Computed values

crystal; case; functional; remark; initial-state ΔBE(Ga 1s) vs. the Ga mean in the defect-free film [eV]; Ga 1s BE shift (initial state only, same atom, defective minus pristine) [eV]
amorphous In-Ga-O with In:Ga = 1:5; "Ga atom (bonded to 4 O; 2.42 Å from the defect) at interstitial H (charge +1; as a hydroxyl; nearest metals Ga at 2.4 Å, Ga at 2.5 Å, Ga at 2.6 Å, In at 2.8 Å and Ga at 2.8 Å)"; r²SCAN; "not checked against measurements; a learned potential made the glass; without the cell's charged background, about 0.2 eV higher per unit of positive charge; with the core hole its sign may differ"; 0.33; 0.31
amorphous In-Ga-O with In:Ga = 2:1; "Ga atom (bonded to 4 O; 2.88 Å from the defect) at an O vacancy (charge +2; the missing O was bonded to 2 In and 1 Ga; nearest metals In at 2.2 Å, In at 2.2 Å, Ga at 2.9 Å, In at 3.1 Å and Ga at 3.2 Å)"; r²SCAN; "not checked against measurements; a learned potential made the glass; without the cell's charged background, about 0.2 eV higher per unit of positive charge; with the core hole its sign may differ"; 0.29; 0.18
amorphous Ga-Zn oxide (Ga:Zn = 1:2); "Ga atom (bonded to 4 O; 3.91 Å from the defect) at interstitial H (charge -1; as a hydroxyl; nearest metals Ga at 2.4 Å, Ga at 2.5 Å, Zn at 2.8 Å, Ga at 2.8 Å and Zn at 3.3 Å)"; r²SCAN; "not checked against measurements; a learned potential made the glass; it may ionize in a larger cell; metals trap two of the electrons, and in HSE06 such forms are almost never as stable as charge +1; includes a lasting rearrangement of the glass; without the cell's charged background, about 0.2 eV higher per unit of positive charge; with the core hole its sign may differ"; -0.30; -0.88
amorphous In-Ga-Zn oxide (In:Ga:Zn = 1:2:1); "Ga atom (bonded to 4 O; 3.15 Å from the defect) at interstitial H (charge -1; as H on metal; nearest metals Zn at 1.6 Å, Ga at 1.9 Å, Ga at 3.0 Å, Ga at 3.1 Å and Ga at 3.2 Å)"; r²SCAN; "not checked against measurements; a learned potential made the glass; usually not the lowest form at this charge; without the cell's charged background, about 0.2 eV higher per unit of positive charge; with the core hole its sign may differ"; 0.27; 0.05